Calculated properties

## CaIr2Zn5 (Immm, No. 71)
DFT (r2SCAN) results
Ca 3d partial density of states at the Fermi level per eV per Ca atom: 0.33
Ir 5d partial density of states at the Fermi level per eV per Ir atom: 0.39
Zn 3d partial density of states at the Fermi level per eV per Zn atom: 0.010

## VFeRh4Zn2 (P4/mmm, No. 123)
DFT (r2SCAN) results
V 3d partial density of states at the Fermi level per eV per V atom: 0.70
Fe 3d partial density of states at the Fermi level per eV per Fe atom: 0.055
Rh 4d partial density of states at the Fermi level per eV per Rh atom: 0.18
Zn 3d partial density of states at the Fermi level per eV per Zn atom: 0.005

## CaMnCoSi2 (I-4m2)
DFT (r2SCAN) results
Ca 3d partial density of states at the Fermi level per eV per Ca atom: 0.17
Mn 3d partial density of states at the Fermi level per eV per Mn atom: 0.36
Co 3d partial density of states at the Fermi level per eV per Co atom: 0.56
Si 3p partial density of states at the Fermi level per eV per Si atom: 0.16

## ScRu4ZnGa2 (P4/mmm, No. 123)
DFT (r2SCAN) results
Sc 3d partial density of states at the Fermi level per eV per Sc atom: 0.29
Ru 4d partial density of states at the Fermi level per eV per Ru atom: 1.23
Zn 3d partial density of states at the Fermi level per eV per Zn atom: 0.058
Ga 4s partial density of states at the Fermi level per eV per Ga atom: 0.048
Ga 4p partial density of states at the Fermi level per eV per Ga atom: 0.20

## Fe3InSn5 (P6/mmm)
DFT (r2SCAN) results
Fe 3d partial density of states at the Fermi level per eV per Fe atom: 0.44
In 5s partial density of states at the Fermi level per eV per In atom: 0.044
In 5p partial density of states at the Fermi level per eV per In atom: 0.22
Sn 5s partial density of states at the Fermi level per eV per Sn atom: 0.066
Sn 5p partial density of states at the Fermi level per eV per Sn atom: 0.23

## Sc5NiPt4 (P4/mmm, No. 123)
DFT (r2SCAN) results
Sc 3d partial density of states at the Fermi level per eV per Sc atom: 0.51
Ni 3d partial density of states at the Fermi level per eV per Ni atom: 0.53
Pt 5d partial density of states at the Fermi level per eV per Pt atom: 0.23

## Ca4N4Se (Pnma)
DFT (r2SCAN) results
Ca 3d partial density of states at the Fermi level per eV per Ca atom: 0.17
N 2p partial density of states at the Fermi level per eV per N atom: 0.61
Se 4p partial density of states at the Fermi level per eV per Se atom: 0.043

## La8Sn5As (I-4)
DFT (r2SCAN) results
La 5d partial density of states at the Fermi level per eV per La atom: 1.24
La 4f partial density of states at the Fermi level per eV per La atom: 0.081
Sn 5s partial density of states at the Fermi level per eV per Sn atom: 0.010
Sn 5p partial density of states at the Fermi level per eV per Sn atom: 0.11
As 4s partial density of states at the Fermi level per eV per As atom: 0.010
As 4p partial density of states at the Fermi level per eV per As atom: 0.055